Simulation summary

When monoclinic Y₆Si₂AsTe₃ in C2/m is calculated with r2SCAN+rVV10, the reflectivity at 450 nm is 33 %, the reflectivity at 550 nm is 34 %, the reflectivity at 633 nm is 36 % and the reflectivity at 650 nm is 37 %.